Computed values

We ran PBEsol on r2SCAN+rVV10 geometries on perovskite BaZrO<sub>3</sub> with 1 Zr replaced by Al and 1 O by F in a supercell of 8 formula units (lowest-energy config. found, stress = 0, SG P4, pseudocubic a ≤ b ≤ c) (remark: not checked against measurements; its symmetry isn't settled) and found that its average aluminum Born charge along a is 3.83 e, its mean Al BEC along b is 3.83 e, its Born effective charge along c averaged over all Al ions is 3.23 e, its average oxygen Born charge along a is -2.87 e, its mean O BEC along b is -2.87 e and its Born effective charge along c averaged over all O ions is -2.79 e.